r²SCAN run on CaSiF6 (#225) finished: average electron effective mass = 0.63 m_0
AM05 run on Sr3CaS2O2 (#123) finished: average electron effective mass = 0.41 m_0
PBEsol run on Al2CTe (#122) finished: average electron effective mass = 0.29 m_0
mBJ run on MgSnGe2O4 (#107) finished: average electron effective mass = 0.44 m_0